2H-MoS2 in P63/mmc, H_i-C_S pair, 2H polytype, at the measured lattice, charge -1, C3v symmetry, local vibrational mode: the 3rd highest of 5
functional: DFT-HSE06
wave number within the harmonic approximation: 638 cm^-1

Rh2 Si1 in Pnma, V_Rh
functional: PBEsol + transition-state theory with r2SCAN vibrations
remark: the same calculation in r2SCAN missed its lab check on diffusion in compounds
log10(D_defect,b / cm² s⁻¹) at 300 °C: -11.1

the gas-phase dissociation BCl⁻ → B⁻ + Cl
functional: ωB97M-V//ωB97X-D3(BJ)
remark: not checked against measurements; more diffuse functions might bind the anion more; the ion is at best metastable
ΔE of dissociation at 0 K: 4.89 eV

Mo in Im-3m, N_i diffusion, p(NH3) = p(H2) = 1 bar, assuming a dilute solution and no compound formation
functional: r2SCAN + harmonic transition-state theory
remark: this method missed its lab check on diffusivities
log₁₀ of the permeability Φ (atoms m⁻¹ s⁻¹) at 100 °C: -4.2
log₁₀ of the permeability Φ (atoms m⁻¹ s⁻¹) at 400 °C: 8.3
log₁₀ of the permeability Φ (atoms m⁻¹ s⁻¹) at 800 °C: 14.2